Compound  Space group  System  Theory  Remark  Germanium-73 quadrupole coupling constant (QCC) [MHz]  ∫(ρ↑ − ρ↓) dV over the atom's Voronoi cell [electrons]
alpha-quartz germanium oxide  P3121, No. 152  interstitial hydrogen adjacent to interstitial hydrogen, charge +1, spin 1/2, about C1 symmetry, nucleus: Ge with 4 O at 1.74 to 2.19 Å, with the most spin  PBEsol on HSE06 geometries  this charge is never the stable one  -57.2  0.407
α-quartz silicon(IV) oxide  -  germanium dopant on a silicon site adjacent to interstitial copper, charge +2, spin 1/2, about C1 symmetry, nucleus: Ge with 4 O at 1.68 to 1.81 Å, part of the defect, 2.84 Å from the atom with the most spin  PBEsol on HSE06 geometries  -  -47.0  0.000